1. BaSrHf2O6 (P4/mmm): PET-OMat-S (machine-learned potential) Voigt–Reuss–Hill shear modulus 98.19 GPa, E_VRH 244.5 GPa, elastic constant C11 320.5 GPa, elastic constant C12 80.88 GPa, elastic constant C13 78.53 GPa, elastic constant C33 321.7 GPa